HfTiTe4 in P2/c | r2SCAN (remark: doubtful: it includes the strain energy of another functional's geometry) | relative energy vs. P2/m ordering: -0.750 meV per atom
hexagonal LaYNi4Ga2 in P-6m2, no. 187 | HSE06 | computed VBM–CBM gap: 0.0 eV
monoclinic MnPt2Co3 in C2/m, no. 12 | HISS | volume per atom: 14 Å³ per atom
monoclinic Ti2Cr6C4AsP3 in Cm, no. 8 | r2SCAN (remark: doubtful) | net magnetic moment μ: 0.5 Bohr magnetons per atom